DFT results

According to r2SCAN, KScHf2O6 in Amm2 has a formation enthalpy of -3.4 eV per atom.

According to PBEsol, La2NiSnO6 in P4/mmm has a formation enthalpy of -2.4 eV per atom.